Simulation summary

PBEsol run on Si: silicon with 1 P added and 3 Si removed, in charge state −1, structure f789f9 finished: energy difference ΔE with respect to the starting configuration = -0.38 eV
DFT (r2SCAN) run on xenotime-type dysprosium arsenate (remark: 4f levels left out) finished: computed energy gap = 4.8 eV
DFT (r2SCAN) run on Na3VO3S [No. 161] finished: magnetic moment = 0.0 Bohr magnetons per atom
HSE06, with the vacuum from r²SCAN+rVV10 run on BeInF5(011) surface [No. 62], against: InP finished: HSE06 depth of the valence band maximum below the vacuum level = 10.76 eV, EA (HSE06) = 3.08 eV
DFT (r2SCAN) run on Pd4P(021) surface [No. 65] finished: work function φ = 4.8 eV
DFT (PBE) run on ScAg2In [No. 225] finished: ΔH_f = -0.3 eV atom⁻¹
DFT (r2SCAN) run on Gd3Co2P5 [I4/mmm] finished: mean atomic volume = 18 Å³/atom
DFT (r2SCAN) run on Zn3(BO3)(PO4) [P-6] finished: ΔH_f = -2.1 eV atom⁻¹